Simulation summary

- Co2Se3Ti (P21/m): r2SCAN+rVV10 Co 3d contribution to N(EF) in states per eV per Co atom 0.58, Ti 3d contribution to N(EF) in states per eV per Ti atom 0.27, Se 4p contribution to N(EF) in states per eV per Se atom 0.11